{"formula": "orthorhombic AgAlO2", "measured": "band gap 2.95 eV (orthorhombic β)", "xc": "HSE06@PBE", "theoretical energy band gap [eV]": 2.34}
{"formula": "LiAg", "sg": "I41/amd", "xc": "revPBE", "theoretical energy band gap [eV]": 0.00}
{"formula": "LuTaO4", "sg": "P2/c", "xc": "r2SCAN0", "theoretical energy band gap [eV]": 7.09}
{"formula": "Ga2TeSe", "case": "sheet", "xc": "HSE06", "theoretical energy band gap [eV]": 2.11}